Pt substituting for Cu in WMoCuAl5 (P4/mmm) (1 in 4) was studied in r2SCAN, where its density of states within about 0.4 eV of the Fermi level equals 0.220 states/eV per atom.
Within PBE, AlIn4P2As3 (R3m, No. 160) is found to have a shear modulus (Hill average) of 29.16 GPa, a Young's modulus (Hill average) of 74.42 GPa, an elastic constant C11 of 99.01 GPa, an elastic constant C12 of 36.14 GPa, an elastic constant C13 of 29.86 GPa and an elastic constant C33 of 109.3 GPa.
the (110) half-Heusler NiTiSi surface (film 5.9 angstroms in thickness) was studied in LDA, where its work function equals 4.3 eV.
Within PBE+D3(BJ), InSb3Te6 (R3m, No. 160) is found to have a density of states within about 0.4 eV of the Fermi level of 0.206 states/eV per atom.
Mo3W2Ta2 (C2/m, No. 12) was studied in PBEsol, where its volume equals 16 Å³ per atom.
A neutral Ge vacancy (V_Ge) (site 1 of 2) in ScGe2NbO8 (I-4, No. 82) (24 atoms/cell) was studied in PBEsol, where its net spin moment of the cell equals 3.999 μB and its largest spin moment on one atom equals 0.561 μB.
Within PBEsol, a (110)-oriented surface of calcium metavanadate (CaV2O6) (C2/m, No. 12) (film 6.8 angstroms in thickness) is found to have an ionization potential of 7.5 eV.
Within r2SCAN+D3(BJ), a 2D form of portlandite (CaH2O2) (3-layer) is found to have a mean electron effective mass of 0.79 electron masses.
A 2D form of chromium silicon telluride (CrSiTe3) (R-3, No. 148) (2-layer) was studied in r2SCAN+rVV10, where its largest spin moment on one atom equals 3.319 μB.
A neutral Pd-on-Co antisite defect (Pd_Co) in L12 Pd3Co (Co-rich limit, 32-atom supercell) was studied in MACE-MPA-0 (machine-learned potential), where its formation energy equals -0.4 eV.
As-site Se (Se_As) (next to 1 Al and 3 In) in Al2GaIn2As5 (Cm, No. 8) (1-in-15 replacement) was studied in vdW-DF-cx, where its substitution energy equals 0.0 eV.
In experiments on HfO2 (phase not stated), the electron affinity is 2.5 eV. A (100)-oriented surface of hafnium oxide (HfO2) (P4_2/nmc, No. 137) (film 8.9 angstroms in thickness) was studied in PBE, where its electron affinity equals 1.8 eV.